Simulation summary

| formula | symmetry | system | functional | remark | result |
|---|---|---|---|---|---|
| MoSeTe | R3m | 2D form, 5 layers | PBE+D3(BJ) | doubtful | work function 5.27 eV |
| gallium aluminum nitride GaAl₅N₆ | P31m | (10-10) slab, 14.1 Å film | PBEsol | - | ionization energy 5.92 eV |
| vanadium molybdenum nitride VMoN₂ | P6₃/mmc | - | PBE | - | DOS within ~0.4 eV of EF 0.412 states/eV per atom |
| Cd₁₂Se₉TeS₂ | Cm | - | PBE | - | formation energy -0.60 eV per atom |
| lanthanum chromium germanide LaCrGe₃ | P6₃/mmc | strontium substitutional on lanthanum, 16.7% Sr | PBE | - | DOS within ~0.4 eV of EF 0.314 states/eV per atom; near-EF spin polarization -19.64 %; cell spin magnetic moment 8.751 Bohr magnetons; maximum spin magnetic moment on a single atom 1.602 Bohr magnetons |
| Ge₄S₂SeTe | Cm | 2D form, 1 layer | rev-vdW-DF2 | - | cleavage energy 0.48 J/m^2 |
| zinc cadmium selenide ZnCd₃Se₄ | I-42m | 2D form, 3 layers | LDA | - | conduction band minimum below the vacuum level 4.89 eV |
| hafnium zirconium oxide Hf₃ZrO₈ | Amm2 | neutral oxygen monovacancy (site 5 of 6), 24-atom cell, from the pure elements | r2SCAN | doubtful: it includes the strain energy of another functional's geometry | defect formation enthalpy ΔHf 6.62 eV |
| tin zinc selenide SnZnSe₂ | R3m | 2D form, 1 layer | PBE+D3(BJ) | doubtful | conduction band minimum below the vacuum level 4.86 eV |
| SiGe5N8 | Pm | neutral N vacancy (site 5 of 8), 28-atom cell | r2SCAN | - | average nearest-neighbor outward relaxation at the defect site -0.112 Å; maximum displacement of a host atom from its unrelaxed position 0.161 Å |
| Co-Ni-Al compound CoNiAl₂ | P2₁ | - | EAM (force field) | - | lowest optical phonon frequency at Γ (imaginary shown as negative) 127.8 cm⁻¹ |
| Pt₃TiSSe₇ | Pm | tellurium substitutional on selenium (site 2 of 7), 1 in 14 | r²SCAN+D3(BJ) | - | substitution energy E_sub 0.26 eV |
| yttrium scandium cobalt boride YScCo₄B₄ | P4/mmm | - | PBE | - | lattice constant a 3.513 Å; unit-cell parameter c 8.957 Å |
| BiSb | R3m | (11-20) surface, 9.0 Å film | PBEsol+D3(BJ) | - | ionization energy 4.28 eV |
| (11-20) Zn₃GeO₄ surface | R3m | 5.1 Å film | SevenNet-0 (machine-learned potential) | - | surface energy γ 0.43 J/m^2 |
| cubic indium germanate | - | - | PBE | - | lattice constant a 9.872 Å |
| NbTa₃N₄O₄ | Cm | neutral oxygen monovacancy (site 4 of 4), 36-atom cell, from the pure elements | LDA | doubtful: it includes the strain energy of another functional's geometry | defect formation enthalpy ΔHf 6.52 eV |
| chromium manganese oxide Cr₂MnO₄ | I4₁/amd | bismuth substitutional on manganese, 1 in 4 | PBEsol | doubtful: the moment doesn't fit the electron count, so bands are partly filled on this k-mesh | cell spin magnetic moment 9.775 Bohr magnetons; maximum spin magnetic moment on a single atom 4.171 Bohr magnetons |
| nickel | - | thin (0001)-oriented layer, about 10 Å thick, with Co for the outermost Ni | vdW-DF2 | - | DOS within ~0.2 eV of EF 1.356 states/eV per atom; near-EF spin polarization -77.89 %; maximum spin magnetic moment on a single atom 1.726 Bohr magnetons |
| LiScO2 | P41212 | (001) surface, 8.2 Å film | rigid-ion Morse (force field) | - | surface energy γ 1.32 J/m^2 |
| As₄P₃Br₃ | Cm | - | PET-MAD-S 1.6+D3(BJ) (machine-learned potential) | - | formation energy -0.12 eV per atom |
| Ta2TiC3 | Immm | (001) surface, 4.7 Å film | PBEsol | - | work function 4.24 eV |
| Al4TeSeS2 | P3m1 | neutral S vacancy (site 2 of 2), 72-atom cell, from the pure elements | LDA | doubtful: it includes the strain energy of another functional's geometry | defect formation enthalpy ΔHf 4.28 eV |
| Te₃Se | Im-3m | - | PBE+D3 | - | compression modulus 60 GPa |
| SnPI | Cm | - | PET-MAD-S 1.6 (machine-learned potential) | - | average volume per atom 31.9 Å3/atom |
| (001) B1 yttrium nitride surface | - | 12.3 Å film | PBEsol | - | ionization energy 3.29 eV |
| InGaSeTe | R3m | sheet, 2 layers | LDA | - | cleavage energy 0.18 J/m^2 |
| Pd₄SiGe₃ | R3 | - | PBE | - | energy of mixing ΔE_mix (reference states: PdSi and PdGe, both in space group P213) 4.718 meV/atom |
| Ga3Te2Se | Cm | sheet, 2 layers | PBE+D3(BJ) | - | cleavage energy 0.33 J/m^2 |
| Ni-Al compound Ni₂Al₅ | R-3m | (11-20) slab, 5.6 Å film | revPBE | - | calculated electronic band gap 0.00 eV |
| (100) Ga₅AsSb₄ surface | I-4 | 19.0 Å film | HSE06@PBE | - | ionization energy 5.02 eV |
| Co-Ni-Al compound Co₂NiAl | I4/mmm | platinum substitutional on nickel, 1 in 8 | PBEsol | doubtful | cell spin magnetic moment 20.76 Bohr magnetons |